Within r2SCAN+U+rVV10, CrO(OH) (P212121) is found to have a theoretical minimum direct energy gap of 2.98 eV. Within r2SCAN+U, Ag3Mn2F7 (Amm2, #38) is found to have a formation enthalpy of -2.03 eV atom⁻¹. Within GGA-PBE, RbMnCrCl6 (R3, #146) is found to have a volume per atom of 25.8 Å^3/atom. Ho3AuO6 (P-1, #2) was studied in HSE06 hybrid DFT (remark: 4f levels left out), where its theoretical minimum direct energy gap equals 3.74 eV. Within HSE06 hybrid DFT, lutetia (Lu2O3) (Pnma, #62) is found to have a theoretical band gap of 4.37 eV. Measurements on Lu2O3 (Ia-3) find a band gap of 5.5 eV. Within r2SCAN+rVV10, Cs2HgGe4 (Pmmn, #59) is found to have a ρ of 5.27 g/cm^3, a ΔE vs. competing phases of 18 meV per atom and a cohesion energy of 2.84 eV atom⁻¹. Within r2SCAN meta-GGA, LaSc3S6 (C2/m, #12) is found to have a ρ of 3.18 g/cm^3, a ΔE vs. competing phases of 12 meV per atom and a cohesion energy of 5.66 eV atom⁻¹. Within r2SCAN meta-GGA, Sr2CoRh3Si4 (P-4m2, #115) is found to have a formation enthalpy of -0.84 eV atom⁻¹.